Computed values

We ran r²SCAN on the (10-11) face of BaGe7P12 (R-3) and found that its specific surface energy is 0.6 J/m^2. When Fe5Al4Si (P4/mmm) is calculated with r²SCAN, the calculated density is 5.71 g cm⁻³, the energy relative to competing phases is 28 meV per atom, the E_coh per atom is 4.47 eV atom⁻¹ and the electronic density of states at the Fermi level N(E_F) is 0.39 per eV per atom. When CsMnCrF6 (Imma) is calculated with r2SCAN+U, the calculated density is 4.01 g cm⁻³ and the energy relative to competing phases is -25 meV per atom. When CsMnCrF6 (cubic, Fd-3m) is measured, the density is 4.086 g/cm³ (X-ray density). We ran AFQMC on cohesion (with the RPA's size correction) on MgIn2N2 (R-3m) and found that its cohesive energy from auxiliary-field quantum Monte Carlo is 3.648 eV atom⁻¹ and its proportion of the cohesion energy arising from correlation effects is 56 %.